At the PBEsol level, Sr$_{2}$FeTaO$_{6}$ (space group No. 225) shows a magnetic moment of 0.48 μB/atom.
According to HSE06+D3(BJ), XeC$_{2}$O$_{4}$F$_{2}$ (space group No. 12) has a theoretical smallest direct gap of 4.924 eV.
According to PBE0-1/3, Mg$_{2}$AgCl$_{5}$ (space group No. 63) (remark: without LO-TO splitting) has a highest zone-center phonon of 331 cm-1.
Experimentally, InSb (zincblende, F-43m) has a band gap of 0.17 eV (300 K). At the HSE06 level, wurtzite InSb (space group No. 186) shows a theoretical smallest direct gap of 0.334 eV.
At the MEAM (force field) level, CSi$_{7}$ (space group No. 115) shows a volume of 17.6 Å³/atom.
According to rVV10, C3H4I2O2 (space group P21/c) (at 1.5 GPa) (remark: doubtful) has an electron effective mass of 5.51 m_e.
According to PBEsol, K6AsBi (space group P-6m2) has a lowest optical phonon at the zone centre (negative if imaginary) of 36.24 cm⁻¹.
At the MACE-MPA-0 (machine-learned potential) level, LaMn$_{2}$Sn$_{2}$ (space group No. 139) (remark: not the ground state) shows a bulk modulus of 67 GPa.
According to PBEsol, RbMgBiCl6 (space group P312) (at 1.5 GPa) has a median energy of the optical transitions of 8.049 eV.
At the r2SCAN level, Hf3PdCu2Zn3 (space group P-62m) (remark: doubtful: it relaxed to a cell whose proportions differ from the given one's by over 8%) shows a formation energy of -0.34 eV/atom.
According to PET-MAD-S 1.6 (machine-learned potential), Zr$_{2}$Ti$_{4}$GeAs$_{2}$ (space group No. 38) ((001) in-plane biaxial strain of +1%) has a volume of 17.9 Å³/atom.
According to MACE-MPA-0 (machine-learned potential), UFeGa (space group No. 189) (+0.8% strain applied along the [0001] axis) has a volume of 16.4 Å³/atom.